Computed values

Compound; Space group; Method; Crystal density [g cm⁻³]; Energy relative to competing phases [meV per atom]; Atomization energy per atom [eV atom⁻¹]; Density of states at the Fermi level [per eV per atom]
Mn9Co7; No. 221; r2SCAN; 7.96; 56; 4.03; 0.62